Computed values

crystal; space group; method; result
MoIrGe; #216; HISS+SOC; atomic volume 16.7 A^3/atom
Pt2AgIn; P4/mmm; GGA-PBEsol; bulk modulus 185 GPa